First-principles data

amorphous InGaZnO4 generated with a cooling rate of 3 K/ps, O atom (bonded to 2 In, 1 Ga and 1 Zn; 3.86 Å from the defect) at an O vacancy (charge 0; the missing O was bonded to 3 In and 1 Zn; nearest metals Zn at 1.7 Å, In at 1.8 Å, In at 2.6 Å, In at 3.1 Å and In at 3.3 Å) by r²SCAN (remark: such values missed their lab check; a learned potential made the glass) => C_Q(¹⁷O) 4.35 MHz, electric-field-gradient (EFG) asymmetry η 0.69